With DFT-LDA, we obtain for Br₄Cd₃Cl₂ (space group P1̄, no. 2) (remark: doubtful) a hole effective mass m_h* harmonically averaged over directions of 1.179 m₀.
With GLLB-SC, we obtain for a 2D slab of SeTe₃W₂ (space group C2/m, no. 12) (1 layer) a hole effective mass m_h* harmonically averaged over directions of 0.443 m₀.